Simulation summary

formula; symmetry; functional; remark; result
Pb3Se2Te; P21/m; HSE12s; -; computed smallest direct gap 0.861 eV
Li4ZrS4 (lithium zirconium sulfide); I-42m; PBEsol+SOC; -; lowest optical phonon at the zone centre (negative if imaginary) 113.2 cm⁻¹
In6P3Sb2As; C2/m; PET-OMat-S (machine-learned potential); -; bulk modulus 56 GPa
intermetallic Y4Co4InGa; C2/m; WC; doubtful: it includes the strain energy of another functional's geometry; energy of mixing from Y2Co2Ga and Y2Co2In in the Immm structure 14.95 meV/atom
intermetallic ScTi5; P-62m; LAK; -; density of states within about 0.2 eV of the Fermi level 0.819 states/eV per atom
intermetallic ScMg6Y; P4/mmm; r2SCAN+SOC; -; formation energy -0.05 eV/atom
In3AsS2; C2/m; HSE06; -; volume 22.5 Å³/atom
W2ZrTiN4 (tungsten zirconium titanium nitride); P3m1; GGA-PBEsol; -; formation energy -0.99 eV/atom